Calculated properties

At the GGA-PBE level, a F-on-O substitution (FO) (site 2 of 2) in Na2LiRh3O6 (C2/m) (1-in-18 replacement) shows a net magnetic moment of the simulation cell (spin only) of 1 μB and a max. atomic spin moment ms of 0.368 μB.

At the SCAN level, a neutral Sn-site vacancy (VSn) in cubic barium tin oxide (Pm-3m) (40 atoms per supercell) (remark: doubtful: the moment doesn't fit the electron count, so bands are partly filled on this k-mesh) shows a net magnetic moment of the simulation cell (spin only) of 3.333 μB and a max. atomic spin moment ms of 0.309 μB.

According to r²SCAN, a neutral Cd-on-Ga antisite in spinel CdGa2O4 (Fd-3m) (28-atom cell) has a net magnetic moment of the simulation cell (spin only) of 1 μB and a max. atomic spin moment ms of 0.131 μB.

According to GGA-PBE, a Bi-on-Te substitution (BiTe) (site 3 of 3) in WMoSeTe3 (P3m1) (1-in-12 replacement) (remark: doubtful: the moment doesn't fit the electron count, so bands are partly filled on this k-mesh) has a net magnetic moment of the simulation cell (spin only) of 0.722 μB and a max. atomic spin moment ms of 0.120 μB.

At the GGA-PBEsol level, a Cd-on-Ga substitution (CdGa) in wurtzite gallium(III) nitride (1-in-18 replacement) (remark: doubtful: the moment doesn't fit the electron count, so bands are partly filled on this k-mesh) shows a net magnetic moment of the simulation cell (spin only) of 0.761 μB and a max. atomic spin moment ms of 0.097 μB.

At the GGA-PBE level, an I-on-S substitution (IS) in a sheet of Ge4SSe3 (1-in-4 replacement) (remark: doubtful: the moment doesn't fit the electron count, so bands are partly filled on this k-mesh) shows a net magnetic moment of the simulation cell (spin only) of 0.500 μB and a max. atomic spin moment ms of 0.072 μB.

According to HSE, a S-on-P substitution (SP) in a sheet of AgBiPCl (doped with 25% sulfur, biaxially strained in-plane by +1%) (remark: doubtful) has a net magnetic moment of the simulation cell (spin only) of 1 μB and a max. atomic spin moment ms of 0.202 μB.

At the GGA-PBEsol level, a Sb-on-Sn substitution (SbSn) in CsRbSnI6 (F-43m) (1-in-4 replacement) (remark: doubtful: the moment doesn't fit the electron count, so bands are partly filled on this k-mesh) shows a net magnetic moment of the simulation cell (spin only) of 0.575 μB and a max. atomic spin moment ms of 0.060 μB.

At the PBE+U level, a W-on-Mn substitution (WMn) (site 1 of 3) in Mn5O8 (C2/m) (1-in-10 replacement) shows a net magnetic moment of the simulation cell (spin only) of 9 μB and a max. atomic spin moment ms of 4.562 μB.

According to HSE, a Si-on-As substitution (SiAs) in InAl2P2As (P3m1) (1-in-9 replacement) (remark: doubtful) has a net magnetic moment of the simulation cell (spin only) of 1 μB.

At the GGA-PBEsol level, a P-on-O substitution (PO) (4-fold site) in hafnium dioxide (Pbca) (1-in-32 replacement) shows a net magnetic moment of the simulation cell (spin only) of 1 μB and a max. atomic spin moment ms of 0.303 μB.

According to GGA-PBE, a neutral O-site vacancy (VO) (site 2 of 6) in Hf2ZrMoO8 (Amm2) (24 atoms per supercell) has a net magnetic moment of the simulation cell (spin only) of 4.001 μB and a max. atomic spin moment ms of 1.677 μB.

At the MS2 level, substitutional Ge (GeP) in a sheet of elemental phosphorus (1-in-32 replacement) shows a net magnetic moment of the simulation cell (spin only) of 1 μB and a max. atomic spin moment ms of 0.135 μB.

At the LDA level, Nb substituting for Mo (site 1 of 4) in Mo4S3Se5 (P3m1) (1 in 12) (remark: doubtful) shows a net magnetic moment of the simulation cell (spin only) of 0.000 μB and a max. atomic spin moment ms of 0.000 μB.

According to LAK, Cd substituting for Al in InGa2AlO6 (R3) (1 in 4) has a net magnetic moment of the simulation cell (spin only) of 1 μB and a max. atomic spin moment ms of 0.131 μB.

At the r²SCAN level, a neutral F-site vacancy (VF) in CaCuF4 (I4/mcm) (24 atoms per supercell) (remark: doubtful: the moment doesn't fit the electron count, so bands are partly filled on this k-mesh) shows a net magnetic moment of the simulation cell (spin only) of 2.318 μB and a max. atomic spin moment ms of 0.698 μB.

At the LDA level, a Sb-on-Hg substitution (SbHg) (site 2 of 3) in HgZnS2 (P3m1) (1-in-9 replacement) (remark: doubtful) shows a net magnetic moment of the simulation cell (spin only) of 0.209 μB and a max. atomic spin moment ms of 0.052 μB.

According to GGA-PBEsol, a Mn-on-Cu substitution (MnCu) in zinc-blende cuprous bromide (1-in-16 replacement) (remark: doubtful: the moment doesn't fit the electron count, so bands are partly filled on this k-mesh) has a net magnetic moment of the simulation cell (spin only) of 4.741 μB and a max. atomic spin moment ms of 3.910 μB.

According to GGA-PBE, a neutral As-site vacancy (VAs) in zinc-blende gallium(III) arsenide (32 atoms per supercell) (remark: doubtful) has a net magnetic moment of the simulation cell (spin only) of 0.000 μB and a max. atomic spin moment ms of 0.000 μB.

At the GGA-PBEsol level, a Ca-on-K substitution (CaK) (12-fold site) in K3NbO8 (I-42m) (16.7% Ca doping) shows a net magnetic moment of the simulation cell (spin only) of 1 μB and a max. atomic spin moment ms of 0.235 μB.

At the GGA-PBE level, Cu substituting for Ni in CoNiAl2 (P2/m) (12.5% Cu) (remark: doubtful) shows a net magnetic moment of the simulation cell (spin only) of 5.877 μB.

At the GGA-PBEsol level, C substituting for N (site 3 of 3) in Ga5AlN6 (P31m) (5.56% C) (remark: doubtful: the moment doesn't fit the electron count, so bands are partly filled on this k-mesh) shows a net magnetic moment of the simulation cell (spin only) of 0.793 μB and a max. atomic spin moment ms of 0.159 μB.

At the HSE level, Sb substituting for Pt (site 1 of 3) in a sheet of Pt4SSe7 (1 in 8) (remark: doubtful) shows a net magnetic moment of the simulation cell (spin only) of 1 μB.

According to GGA-PBEsol, a Sr-on-Cs substitution (SrCs) in CsRbNaScF6 (F-43m) (1-in-4 replacement) (remark: doubtful: the k-mesh, or the interpolation on it, may be too coarse) has a net magnetic moment of the simulation cell (spin only) of 0.926 μB and a max. atomic spin moment ms of 0.176 μB.